First-principles data

V_O–F complex near the a-SiO2/a-InGaZnO4 interface, model 2, d_int = 5.7 Å (in a-SiO2, from interface #2) by HSE06 (remark: one site in one model; not checked against measurements) → passivation energy with respect to molecular F2 for EF at midgap of amorphous InGaZnO4 (exothermic < 0) -4.63 eV, ΔE_pass for HF → passivated defect + 1/2 H2, EF at midgap of a-InGaZnO4 (negative = exothermic) -1.72 eV